First-principles data

## Mn3 S1 Te2 (No. 156)
MS1 results
net spin moment: 2.49 μB per atom

## Si8 Ta1 W3 (No. 12)
r²SCAN results
distance from tantalum to the closest atom in its first coordination shell: 2.630 Å
d$_{max}$ from Ta to its first coordination shell: 2.649 Å

## Hf1 S4 Se2 Sn2 (No. 12), keeping the Sn$_2$PtS$_4$Se$_2$ lattice
SG4 results
calculated band gap E$_g$: 0.00 eV

## Ta3W2Mo (Cmmm), -1% biaxial strain in the (100) plane
r²SCAN results
d$_{max}$ from W to its first coordination shell: 2.814 Å
out-of-plane strain normal to (100): 1.189 %

## B2NAs (P3m1), on the lattice of B2NP
optB88-vdW results
density of states N(E) averaged over approximately E$_F$ ± 0.4 eV: 0.297 states/eV per atom

## C$_6$H$_4$BCl$_3$N$_2$Se (No. 12), under 3 GPa pressure
TASK results
remark: doubtful
reciprocal of the direction-averaged inverse hole effective mass: 1.993 m_0

## Co4 Si4 Zr3 (No. 71), -1.6% equibiaxial strain in (001)
PET-MAD-S 1.6 (machine-learned potential) results
atomic volume: 13.6 Å³ per atom

## Ga3 Hf2 (No. 63), +0.75% strain applied along the [010] axis
PBEsol results
unit cell dimension a: 3.309 Å
b-axis length: 25.37 Å
c-axis lattice parameter: 4.167 Å
crystallographic density D$_x$: 10.75 g/cc
average nearest-neighbour interatomic distance: 2.621 Å
distance from hafnium to the closest atom in its first coordination shell: 2.802 Å

## Ga1 Mg1 Ni2 (No. 131)
optB86b-vdW results
density of states N(E) averaged over approximately E$_F$ ± 0.4 eV: 0.528 states/eV per atom

## La2Ta2C3 (C2/m)
r²SCAN results
density of states N(E) averaged over approximately E$_F$ ± 0.2 eV: 0.586 states/eV per atom

## NiSi2 (Fm-3m), +1.5% biaxial strain in the (001) plane, other dimensions held
rSCAN results
density of states N(E) averaged over approximately E$_F$ ± 0.2 eV: 0.278 states/eV per atom
average Fermi velocity: 7.355 10⁵ m/s

## Ag2 Ba1 Ga1 Se4 (No. 121)
PET-OMAD-S (machine-learned potential) results
lowest Γ-point phonon frequency excluding acoustic modes (imaginary reported as negative): -47.77 cm-1

## O8 Ta2 Ti1 Y1 (No. 3)
LDA results
net spin moment: 0.08 μB per atom

## TiVO4 (I41md)
PBEsol+DMFT results
largest paramagnetic-state d-shell local moment at long times: 0.753 μ_B
largest unscreened (instantaneous) d-shell local moment: 1.572 μ_B
mass enhancement m*/m: 2.169

## In1 Ni1 Pd1 Sn1 (No. 99), -2.4% strain applied along the [001] axis
SCAN results
density of states N(E) averaged over approximately E$_F$ ± 0.2 eV: 0.369 states/eV per atom
average Fermi velocity: 6.703 10⁵ m/s

## Mo1 S1 Se3 W1 (No. 11), under 1 GPa pressure
GFN1-xTB (tight binding) results
remark: doubtful: it relaxed to a cell whose proportions differ from the given one's by over 8%
atomic volume: 18.4 Å³ per atom